Calculations on the aqueous cleavage of the Si-O bond of Si(OH)3-OAl(OH)3⁻ (a cluster model of a silicate of Al) by HF with H3O⁺ (associative mechanism, 3 additional explicit waters, preformed etchant complex at 1 mol/L) with ωB97M-V/C-PCM//B3LYP-D4 (remark: this method missed its lab check; the change with temperature is unreliable; the metal has fewer neighbors than in many solids, so may react far more easily than its film; the metal may hold too few waters; forms with a further bridge, which can be much lower, were left out) yield a per-bond log10 TST rate (rate in s⁻¹) for 1 M preassociated etchant at T = 80 °C of 3.5.

Calculations on aqueous-phase rupture of the Si–O linkage in SiF3-OSi(OH)3, a cluster mimicking SiO2, by a pair of HF molecules (associative mechanism, 3 additional explicit waters, preformed etchant complex at 1 mol/L) with r²SCAN-D4/SMD//B3LYP-D4 (remark: this method missed its lab check; the change with temperature is unreliable) yield a per-bond log10 TST rate (rate in s⁻¹) for 1 M preassociated etchant at T = 80 °C of 7.0.

Calculations on the aqueous oxidation of the Ge-H bond of Ge(GeH3)(OH)2-H (a cluster model of germanium) by H2O2 (3 further explicit waters, etchant at 1 mol/L, one-step oxidation) with r²SCAN-D4/SMD//B3LYP-D4 (remark: this method missed its lab check; the change with temperature is unreliable; B3LYP-D4 and ωB97M-V disagree, so the saddle may be misplaced; ωB97M-V's barriers for Ge and SiGe are far above those from measured etch rates) yield a log10 of the Eyring rate constant per bond (s⁻¹) at 80 °C and 1 M etchant of -0.9.

With ωB97M-V/C-PCM//B3LYP-D4, we obtain for attack by H2O2, with retention of its O–O bond, that ruptures the Si–O bond of a Si(OH)3-OSiH3 cluster representing SiO2 in aqueous medium (extra explicit waters: 3, etchant: 1 M, mechanism: associative) (remark: this method missed its lab check; the change with temperature is unreliable) a log10 of the Eyring rate constant per bond (s⁻¹) at 80 °C and 1 M etchant of -1.7.

Calculations on the aqueous oxidation of the Si-H bond of Si(SiH3)(NH2)(OH)-H (a cluster model of silicon with nitrogen) by H2O2 (3 additional explicit water molecules, 1 M etchant, stepwise oxidation) with r²SCAN-D4/SMD//B3LYP-D4 (remark: this method missed its lab check; the change with temperature is unreliable; probably overstates the barrier, as another protonated group would leave first) yield a log10 of the Eyring rate constant per bond (s⁻¹) at 80 °C and 1 M etchant of 5.1.

With LC-ωPBE-D3(BJ)/SMD//B3LYP-D4, we obtain for the aqueous cleavage of the Ta-O bond of TaO(OH)2-OTaO(OH)2 (a cluster model of Ta2O5) by two HF (3 further explicit waters, etchant at 1 mol/L, its parts already together, a path on which the metal first binds the new group) (remark: this method missed its lab check; the change with temperature is unreliable; the metal has fewer neighbors than in many solids, so may react far more easily than its film; the metal may hold too few waters; ωB97M-V's barriers on metals are below measured ones; forms with a further bridge, which can be much lower, were left out) a per-bond log10 TST rate (rate in s⁻¹) for 1 M preassociated etchant at T = 80 °C of 1.8.

With DLPNO-CCSD(T)/CBS//B3LYP-D4 plus ωB97M-V/SMD solvation, we obtain for the aqueous cleavage of the Si-O bond of Si(OH)3-OSiH3 (a cluster model of SiO2) by OH⁻ (2 further explicit waters, etchant at 1 mol/L, associative path) (remark: this method missed its lab check; the change with temperature is unreliable) a log10 of the Eyring rate constant per bond (s⁻¹) at 80 °C and 1 M etchant of 4.9.

Calculations on Si-O acid hydrolysis of Si(NH2)2(OH)-OSiH3 (SiON cluster model) by H3O⁺(aq) (extra explicit waters: 3, etchant: 1 M, mechanism: associative) with DLPNO-CCSD(T)/CBS//B3LYP-D4 plus ωB97M-V/SMD solvation (remark: this method missed its lab check; the change with temperature is unreliable; probably overstates the barrier, as another protonated group would leave first) yield a log10 of the Eyring rate constant per bond (s⁻¹) at 80 °C and 1 M etchant of 2.6 and a log10 of the Eyring rate constant per bond (s⁻¹) at 160 °C and 1 M etchant of 4.2.